crystal; space group; system; method; result
InGaB2As4; P1; Ge substituting for Ga, 1 in 4; r2SCAN; "a-axis length 3.709 angstrom; cell parameter along the b axis 6.426 angstrom; cell length c 6.765 angstrom; mean dopant–neighbour distance over the 4 closest atoms 2.508 angstrom; relative change in volume per atom 0.438 %"
Mg8Pt2Bi3; Cmmm; -; r2SCAN; "a-axis length 9.068 angstrom; cell parameter along the b axis 14.98 angstrom; cell length c 4.556 angstrom"